Calculated properties

formula; case; theory; remark; core-level N 1s binding energy (from the vacuum level of the adsorbate-free surface, calibrated to one measured line) [eV]; core-level N 1s binding-energy shift (relative to the substrate's own line) [eV]
(0001) surface of β-Si3N4 with NH2 and NH coverages of 6.0 and 6.0 nm⁻²; "surface N atom (bonded to 2 Si, and to Si of the adsorbate; 1.3 Å below the adsorbate-free surface's top heavy atom) beside the adsorbed product of the step N-H* + N-SiCl3* → (N)2SiCl2* + HCl (earlier: SiCl4 binds at N-H and loses Cl as HCl), coverage = 0.67/nm2"; HSE06 ΔSCF on r2SCAN+rVV10 geometries; "its lab check passed, but had no case like this; the product may have lower forms"; 401.49; 1.05